First-principles data

gaseous ScCl2(OEt), name: dichloro(ethoxo)scandium by binary-encounter-Bethe (BEB) theory on Hartree-Fock orbitals with an ωB97M-V threshold (remark: not checked against measurements; Hartree-Fock's electronic state may differ from DFT's) → electron-impact TICS at 100 eV 15.5 Å², electron-impact TICS at 200 eV 12.4 Å², electron-impact TICS at 500 eV 7.34 Å², electron-impact TICS at 1000 eV 4.46 Å²
gaseous SiF2I2, name: difluorodiiodosilane by binary-encounter-Bethe (BEB) theory on Hartree-Fock orbitals with an ωB97M-V threshold (remark: not checked against measurements) → electron-impact TICS at 100 eV 12.6 Å², electron-impact TICS at 200 eV 9.84 Å², electron-impact TICS at 500 eV 5.75 Å², electron-impact TICS at 1000 eV 3.48 Å²
gaseous SbOCl3, name: trichlorooxoantimony by binary-encounter-Bethe (BEB) theory on Hartree-Fock orbitals with an ωB97M-V threshold (remark: not checked against measurements) → electron-impact TICS at 100 eV 13.1 Å², electron-impact TICS at 200 eV 10.4 Å², electron-impact TICS at 500 eV 6.05 Å², electron-impact TICS at 1000 eV 3.65 Å²
gaseous ScCl2(NCO), name: dichloro(isocyanato)scandium by binary-encounter-Bethe (BEB) theory on Hartree-Fock orbitals with an ωB97M-V threshold (remark: not checked against measurements; Hartree-Fock's electronic state may differ from DFT's) → electron-impact TICS at 100 eV 12.7 Å², electron-impact TICS at 200 eV 10.3 Å², electron-impact TICS at 500 eV 6.18 Å², electron-impact TICS at 1000 eV 3.78 Å²
gaseous TiBr4, name: titanium tetrabromide by binary-encounter-Bethe (BEB) theory on Hartree-Fock orbitals with an ωB97M-V threshold (remark: not checked against measurements; Hartree-Fock's electronic state may differ from DFT's) → electron-impact TICS at 100 eV 17.0 Å², electron-impact TICS at 200 eV 13.0 Å², electron-impact TICS at 500 eV 7.36 Å², electron-impact TICS at 1000 eV 4.41 Å²
gaseous TiCl3(O2CH), name: trichloro(formato)titanium by binary-encounter-Bethe (BEB) theory on Hartree-Fock orbitals with an ωB97M-V threshold (remark: not checked against measurements; Hartree-Fock's electronic state may differ from DFT's) → electron-impact TICS at 100 eV 15.3 Å², electron-impact TICS at 200 eV 12.5 Å², electron-impact TICS at 500 eV 7.53 Å², electron-impact TICS at 1000 eV 4.61 Å²
gaseous GaH3(C2H4), name: (ethylene)trihydridogallium by binary-encounter-Bethe (BEB) theory on Hartree-Fock orbitals with an ωB97M-V threshold (remark: not checked against measurements) → electron-impact TICS at 100 eV 9.15 Å², electron-impact TICS at 200 eV 7.26 Å², electron-impact TICS at 500 eV 4.38 Å², electron-impact TICS at 1000 eV 2.73 Å²
gaseous GeEtCl3, name: trichloro(ethyl)germane by binary-encounter-Bethe (BEB) theory on Hartree-Fock orbitals with an ωB97M-V threshold (remark: not checked against measurements) → electron-impact TICS at 100 eV 16.3 Å², electron-impact TICS at 200 eV 12.7 Å², electron-impact TICS at 500 eV 7.31 Å², electron-impact TICS at 1000 eV 4.39 Å²
gaseous GaCl3(PH3), name: trichloro(phosphine)gallium by binary-encounter-Bethe (BEB) theory on Hartree-Fock orbitals with an ωB97M-V threshold (remark: not checked against measurements) → electron-impact TICS at 100 eV 15.5 Å², electron-impact TICS at 200 eV 12.1 Å², electron-impact TICS at 500 eV 7.12 Å², electron-impact TICS at 1000 eV 4.35 Å²
gaseous HfF4(NHMe2), name: (dimethylamine)tetrafluorohafnium by binary-encounter-Bethe (BEB) theory on Hartree-Fock orbitals with an ωB97M-V threshold (remark: not checked against measurements; Hartree-Fock's electronic state may differ from DFT's) → electron-impact TICS at 100 eV 13.8 Å², electron-impact TICS at 200 eV 12.3 Å², electron-impact TICS at 500 eV 7.86 Å², electron-impact TICS at 1000 eV 4.95 Å²
gaseous HOCH2CH2OH, name: ethylene glycol by binary-encounter-Bethe (BEB) theory on Hartree-Fock orbitals with an ωB97M-V threshold (remark: not checked against measurements) → electron-impact TICS at 100 eV 8.44 Å², electron-impact TICS at 200 eV 7.10 Å², electron-impact TICS at 500 eV 4.35 Å², electron-impact TICS at 1000 eV 2.68 Å²
gaseous GaCl3(NHMe2), name: trichloro(dimethylamine)gallium by binary-encounter-Bethe (BEB) theory on Hartree-Fock orbitals with an ωB97M-V threshold (remark: not checked against measurements) → electron-impact TICS at 100 eV 18.5 Å², electron-impact TICS at 200 eV 14.8 Å², electron-impact TICS at 500 eV 8.83 Å², electron-impact TICS at 1000 eV 5.42 Å²
gaseous Sn(OMe)4, name: tetramethoxotin by binary-encounter-Bethe (BEB) theory on Hartree-Fock orbitals with an ωB97M-V threshold (remark: not checked against measurements) → electron-impact TICS at 100 eV 20.1 Å², electron-impact TICS at 200 eV 16.6 Å², electron-impact TICS at 500 eV 10.0 Å², electron-impact TICS at 1000 eV 6.16 Å²
gaseous InF2(NH2), name: amidodifluoroindium by binary-encounter-Bethe (BEB) theory on Hartree-Fock orbitals with an ωB97M-V threshold (remark: not checked against measurements) → electron-impact TICS at 100 eV 7.77 Å², electron-impact TICS at 200 eV 7.03 Å², electron-impact TICS at 500 eV 4.63 Å², electron-impact TICS at 1000 eV 2.95 Å²
gaseous WF5(OiPr), name: pentafluoro(isopropoxo)tungsten by binary-encounter-Bethe (BEB) theory on Hartree-Fock orbitals with an ωB97M-V threshold (remark: not checked against measurements; Hartree-Fock's electronic state may differ from DFT's) → electron-impact TICS at 100 eV 16.0 Å², electron-impact TICS at 200 eV 14.3 Å², electron-impact TICS at 500 eV 9.23 Å², electron-impact TICS at 1000 eV 5.82 Å²
gaseous SnH3Br, name: bromotrihydridotin by binary-encounter-Bethe (BEB) theory on Hartree-Fock orbitals with an ωB97M-V threshold (remark: not checked against measurements) → electron-impact TICS at 100 eV 8.57 Å², electron-impact TICS at 200 eV 6.25 Å², electron-impact TICS at 500 eV 3.43 Å², electron-impact TICS at 1000 eV 2.02 Å²
gaseous HNO, name: nitroxyl by binary-encounter-Bethe (BEB) theory on Hartree-Fock orbitals with an ωB97M-V threshold (remark: not checked against measurements) → electron-impact TICS at 100 eV 3.37 Å², electron-impact TICS at 200 eV 2.92 Å², electron-impact TICS at 500 eV 1.84 Å², electron-impact TICS at 1000 eV 1.14 Å²
gaseous NH2Cl, name: chloroamine by binary-encounter-Bethe (BEB) theory on Hartree-Fock orbitals with an ωB97M-V threshold (remark: not checked against measurements) → electron-impact TICS at 100 eV 5.65 Å², electron-impact TICS at 200 eV 4.49 Å², electron-impact TICS at 500 eV 2.63 Å², electron-impact TICS at 1000 eV 1.59 Å²
gaseous SiF3(hfac), name: trifluoro(hexafluoroacetylacetonato)silane by binary-encounter-Bethe (BEB) theory on Hartree-Fock orbitals with an ωB97M-V threshold (remark: not checked against measurements) → electron-impact TICS at 100 eV 18.6 Å², electron-impact TICS at 200 eV 17.4 Å², electron-impact TICS at 500 eV 11.6 Å², electron-impact TICS at 1000 eV 7.44 Å²
gaseous GeMeBr3, name: tribromo(methyl)germane by binary-encounter-Bethe (BEB) theory on Hartree-Fock orbitals with an ωB97M-V threshold (remark: not checked against measurements) → electron-impact TICS at 100 eV 16.1 Å², electron-impact TICS at 200 eV 12.1 Å², electron-impact TICS at 500 eV 6.82 Å², electron-impact TICS at 1000 eV 4.06 Å²
gaseous SiHFClBr, name: bromochlorofluorosilane by binary-encounter-Bethe (BEB) theory on Hartree-Fock orbitals with an ωB97M-V threshold (remark: not checked against measurements) → electron-impact TICS at 100 eV 9.87 Å², electron-impact TICS at 200 eV 7.82 Å², electron-impact TICS at 500 eV 4.58 Å², electron-impact TICS at 1000 eV 2.78 Å²
gaseous ZnCl2(py), name: dichloro(pyridine)zinc by binary-encounter-Bethe (BEB) theory on Hartree-Fock orbitals with an ωB97M-V threshold (remark: not checked against measurements) → electron-impact TICS at 100 eV 19.5 Å², electron-impact TICS at 200 eV 15.8 Å², electron-impact TICS at 500 eV 9.59 Å², electron-impact TICS at 1000 eV 5.93 Å²
gaseous HOCl, name: hypochlorous acid by binary-encounter-Bethe (BEB) theory on Hartree-Fock orbitals with an ωB97M-V threshold (remark: not checked against measurements) → electron-impact TICS at 100 eV 4.86 Å², electron-impact TICS at 200 eV 3.99 Å², electron-impact TICS at 500 eV 2.40 Å², electron-impact TICS at 1000 eV 1.46 Å²
gaseous AlCl3(PMe3), name: trichloro(trimethylphosphine)aluminium by binary-encounter-Bethe (BEB) theory on Hartree-Fock orbitals with an ωB97M-V threshold (remark: not checked against measurements) → electron-impact TICS at 100 eV 22.2 Å², electron-impact TICS at 200 eV 17.2 Å², electron-impact TICS at 500 eV 9.86 Å², electron-impact TICS at 1000 eV 5.91 Å²